First-principles data

HSE06-D3(BJ)//r2SCAN+rVV10 run on (100) silicon with a 2×1 dimer reconstruction and every dimer atom singly F-terminated, etch step (*Si)2(*SiF)SiF + NH3(g) → (*Si)2(*SiF)Si(NH2) + HF(g) (NH3 replacing F), 1.18 nm² surface cell (remark: its k-points omit Γ, so the gap may be too wide) finished: calculated Eg of the thin slab before reaction, surface states included = 1.88 eV, E_HOMO (slab, before reaction, vs. vacuum) = -7.12 eV, E_LUMO − E_vac of the slab before reaction = -5.24 eV, calculated thin-slab band gap including surface states after the reaction step and removal of any gaseous product = 1.89 eV, vacuum-aligned highest occupied level of the product slab, free of gaseous products = -6.58 eV, vacuum-aligned lowest unoccupied level of the product slab, free of gaseous products = -4.69 eV
r2SCAN+rVV10 run on Ge(111) surface with each topmost Ge atom bonded to one H atom, etch step (*Ge)3GeH + HF(g) + NH3(g) → (*Ge)3GeF + H2(g) + NH3(g) (HF replacing H, with NH3 as the proton's relay), 1.25 nm² surface cell (remark: its k-points omit Γ, so the gap may be too wide) finished: calculated Eg of the thin slab before reaction, surface states included = 1.49 eV, calculated thin-slab bandgap (transition state, surface states included) = 1.45 eV, calculated thin-slab band gap including surface states after the reaction step and removal of any gaseous product = 1.48 eV
HSE06-D3(BJ)//r2SCAN+rVV10 run on amorphous Si3N4 with NH2 and NH surface densities of 4.3 and 4.3 nm⁻², etch step (*N)2(*NH)SiF + H2O(g) → (*N)(*NH)SiF(OH) + *NH (H2O breaking the Si-N back bond (to *N)), Si site with initial bond lengths Si-F 1.61 Å and Si-N 1.70, 1.78, 1.82 Å, breaking the 1.82 Å bond, 1.16 nm² cell (remark: one patch of a glass that a learned potential made; one site of one small amorphous model; the surface is metastable, as it has a lower form) finished: calculated Eg of the thin slab before reaction, surface states included = 4.58 eV, E_HOMO (slab, before reaction, vs. vacuum) = -5.38 eV, E_LUMO − E_vac of the slab before reaction = -0.80 eV, calculated thin-slab bandgap (transition state, surface states included) = 4.53 eV
HSE06-D3(BJ)//r2SCAN+rVV10 run on α-cristobalite SiO2(101) with 4.9 Si-H per nm², etch step (*O)3SiH + HF(g) → (*O)3SiF + H2(g) (HF replacing H), 1.63 nm² surface cell finished: calculated Eg of the thin slab before reaction, surface states included = 8.43 eV, E_HOMO (slab, before reaction, vs. vacuum) = -8.94 eV, E_LUMO − E_vac of the slab before reaction = -0.51 eV, calculated thin-slab bandgap (transition state, surface states included) = 8.27 eV, calculated thin-slab band gap including surface states after the reaction step and removal of any gaseous product = 8.49 eV, vacuum-aligned highest occupied level of the product slab, free of gaseous products = -9.12 eV